triclinic Cd₈S₂Te₅Se (space group P1)
functional: r2SCAN+SOC
remark: doubtful: it includes the strain energy of another functional's geometry
mixing energy relative to Cd₄SSe₃ and Cd₄STe₃ in the Pmn21 structure: 3.152 meV atom⁻¹

tetragonal SrCuPb (space group I4₁md), at the lattice parameters of SrCuGe
functional: PET-MAD-S 1.6 (machine-learned potential)
lowest q = 0 optical phonon frequency ν_opt (minus sign if imaginary): 53.78 cm-1